We ran r2SCAN meta-GGA on CrFeIr6 [P-6m2] and found that its mean Bader charge on chromium atoms is 1.12 e, its mean Bader charge on iron atoms is 0.88 e and its mean Bader charge on iridium atoms is -0.33 e.
When MnRh₃As₄ [#6] is calculated with r2SCAN meta-GGA, the mean atomic volume is 15.7 Å3/atom.
When ScHf₄Zr₃N₈ [#166] is calculated with r2SCAN meta-GGA, the scandium 3d occupation number per atom is 1.6, the EF-referenced center of mass of the occupied Sc 3d partial DOS is -4.10 eV, the hafnium 5d occupation number per atom is 2.3, the EF-referenced center of mass of the occupied Hf 5d partial DOS is -4.86 eV, the zirconium 4d occupation number per atom is 2.5 and the EF-referenced center of mass of the occupied Zr 4d partial DOS is -4.18 eV.
We ran r2SCAN meta-GGA on MgHfZn2 [P4/mmm] and found that its absolute value of eQV_zz/h at the hafnium nucleus is 879 MHz, its highest-frequency Hf NQR line is 188 MHz, its zz component of the Zn electric-field-gradient tensor in its principal axis system is -0.88 ×10²¹ V/m², its quadrupole asymmetry parameter for zinc is 0.00, its absolute value of eQV_zz/h at the zinc nucleus is 2.58 MHz and its highest-frequency Zn NQR line is 0.775 MHz.
We ran r²SCAN+rVV10 on C₆H₈AgBF₄N₄ [#2] and found that its computed minimum vertical gap between the valence and conduction bands is 3.82 eV.
We ran r2SCAN meta-GGA on In7GaO12 [C2/c] and found that its C11 is 266 GPa, its C12 is 129 GPa, its C13 is 128 GPa, its C22 is 261 GPa, its C23 is 126 GPa and its C33 is 258 GPa.
We ran r2SCAN meta-GGA on ThSn2O6 [C2/m] and found that its computed electronic band gap is 3.54 eV.
We ran r2SCAN meta-GGA on PuP₂IO₈ [#12] and found that its mean atomic volume is 19.2 Å3/atom.
When Pd₁₄AuTe [#38] is calculated with r2SCAN meta-GGA, the total magnetic moment per atom is 0.15 Bohr magnetons per atom.
When Hf2FeZn [P4/mmm] is calculated with r2SCAN meta-GGA, the mean Bader charge on hafnium atoms is 1.21 e, the mean Bader charge on iron atoms is -1.28 e and the mean Bader charge on zinc atoms is -1.14 e.
When MgPd₉Sn₂ [#123] is calculated with r2SCAN meta-GGA, the reflectivity at 450 nm is 63 %, the reflectivity at 550 nm is 65 %, the reflectivity at 633 nm is 65 % and the reflectivity at 650 nm is 65 %.
When Y₃NbPd₁₂ [#123] is calculated with r2SCAN meta-GGA, the maximum ρλ over the transport axes is 38.6 ×10⁻¹⁶ Ω m².
We ran r²SCAN+rVV10 on C₉H₁₅NOS [#2] and found that its hole effective mass at 14° from [110] is 2.2 m_0, its m* of holes at 15° from the normal to (001) is 4.2 m_0 and its effective mass of holes at 22° to the a-axis is 9.0 m_0.
When BaCa₂GeBr₈ [#10] is calculated with r²SCAN+rVV10, the zz component of the Ba electric-field-gradient tensor in its principal axis system is 4.78 ×10²¹ V/m², the quadrupole asymmetry parameter for barium is 0.71, the absolute value of eQV_zz/h at the barium nucleus is 27.3 MHz, the highest-frequency Ba NQR line is 14.7 MHz, the zz component of the Ca electric-field-gradient tensor in its principal axis system is 0.77 ×10²¹ V/m² and the quadrupole asymmetry parameter for calcium is 0.55.
When GeOsS [#31] is calculated with r2SCAN meta-GGA, the formation energy is -0.31 eV atom⁻¹.
When Ba₈AsP₃Br₄ [#166] is calculated with r²SCAN+rVV10 shifted to the HSE06 gap, the RI at 589 nm (polarization ⊥ c) is 2.70 and the RI at 589 nm (along c) is 2.66.